First-principles data

filled skutterudite Ru4CeSb12 by r2SCAN -> Ru–Sb nearest-neighbor distance 2.63 Å, Ce–Sb nearest-neighbor distance 3.50 Å
PuLaN2 (No. 166) by r2SCAN -> Pu–N nearest-neighbor distance 2.46 Å, La–N nearest-neighbor distance 2.65 Å
InCuTi4C2 (No. 187) by r2SCAN -> Ti–C nearest-neighbor distance 2.10 Å, Ti–Cu nearest-neighbor distance 2.73 Å, Ti–In nearest-neighbor distance 3.02 Å
Hf2CeN4 (No. 63) by r2SCAN -> Hf–N nearest-neighbor distance 2.17 Å, Ce–N nearest-neighbor distance 2.27 Å
C16H12ClFO2S (No. 2) by r2SCAN+rVV10 -> C–H nearest-neighbor distance 1.08 Å, C–F nearest-neighbor distance 1.35 Å, C–O nearest-neighbor distance 1.37 Å, minimum C–C interatomic distance 1.38 Å, O–S nearest-neighbor distance 1.49 Å, C–Cl nearest-neighbor distance 1.74 Å
IrLiK2H6 (No. 164) by r2SCAN -> Ir–H nearest-neighbor distance 1.68 Å, Li–H nearest-neighbor distance 2.02 Å, K–H nearest-neighbor distance 2.81 Å
C8H16N4O2 (No. 14) by r2SCAN+rVV10 -> H–N nearest-neighbor distance 1.03 Å, C–H nearest-neighbor distance 1.09 Å, C–O nearest-neighbor distance 1.42 Å, minimum N–N interatomic distance 1.44 Å
HfCa6S8 (No. 225) by r2SCAN -> Hf–S nearest-neighbor distance 2.58 Å, Ca–S nearest-neighbor distance 2.82 Å
YRu2GaC (Cmcm) by r2SCAN -> Ru–C nearest-neighbor distance 1.84 Å, Ru–Ga nearest-neighbor distance 2.52 Å, Y–C nearest-neighbor distance 2.71 Å
ZnLi4Se3 (No. 9) by r2SCAN -> Zn–Se nearest-neighbor distance 2.39 Å, Li–Se nearest-neighbor distance 2.49 Å
In2Sc4O (No. 139) by r2SCAN -> Sc–O nearest-neighbor distance 2.16 Å, Sc–In nearest-neighbor distance 3.02 Å
Al4NiSr (No. 51) by r2SCAN -> Ni–Al nearest-neighbor distance 2.29 Å, Sr–Ni nearest-neighbor distance 3.17 Å
LaMg2Zn4 (I4/mmm) by r2SCAN -> minimum Zn–Zn interatomic distance 2.60 Å, minimum Mg–Mg interatomic distance 2.79 Å, La–Zn nearest-neighbor distance 3.09 Å
Sr3LaIn2 (Pmc21) by r2SCAN -> Sr–In nearest-neighbor distance 3.32 Å, La–In nearest-neighbor distance 3.39 Å
CaPdAu2 (R-3m) by r2SCAN -> minimum Au–Au interatomic distance 2.74 Å, Pd–Au nearest-neighbor distance 2.76 Å, Ca–Au nearest-neighbor distance 3.17 Å, Ca–Pd nearest-neighbor distance 3.19 Å
CrTlSeO6 (No. 149) by r2SCAN -> Se–O nearest-neighbor distance 1.82 Å, Cr–O nearest-neighbor distance 1.94 Å, Tl–O nearest-neighbor distance 2.29 Å